Computed values

PBE plus HSE06's difference at one k-point, with HSE06 band edges gives Te in a 15 µm thick Si layer doped to 6 × 10¹⁴ cm⁻³ a last defect level's depth below Ec of 0.210 eV.